DFT results

* AlBN2 (P3m1), (11-20) surface, 8.6 Å film: r²SCAN calculated VBM–CBM gap 3.19 eV
* Na2LiNi3O6(001) surface (P-1, no. 2), 6.2-Å-thick slab: PBE CBM depth below vacuum 3.11 eV
* Al3GaP2As2 (Pm, no. 6): MACE-MPA-0 (machine-learned potential) atomic volume 22.2 Å³ per atom
* AlAg3 (Pm-3m, no. 221): EAM (force field) G_Hill 30.54 GPa, Young's modulus (Voigt–Reuss–Hill average) 82.83 GPa, enthalpy of mixing ΔH_mix with respect to pure Fm-3m aluminum and Fm-3m silver -25.02 meV atom⁻¹, ν_VRH 0.356, vL (polycrystal) 3.979 km/s, transverse acoustic velocity vT in polycrystalline form 1.881 km/s